Compound & Space group & System & Theory & Result \\
\hline
SbTe2 & C2/m & temperature: 900, bands: hse06, carriers: electrons, doping: 19 & phonons at Γ and the response to a field (r²SCAN+rVV10) & static dielectric constant εs (AMSET input) 108.0; polar phonon effective energy ħω_eff 12 meV \\
BeGaAsTe & P3m1 & (11-20) surface & r²SCAN+rVV10 & specific surface energy 0.7 J/m2 \\
Cs2TeSeS & Cc & (11-1) face & r²SCAN+rVV10 & specific surface energy 0.3 J/m2 \\
NaZrSe2 & I41/amd & (101) surface & r²SCAN & specific surface energy 0.4 J/m2 \\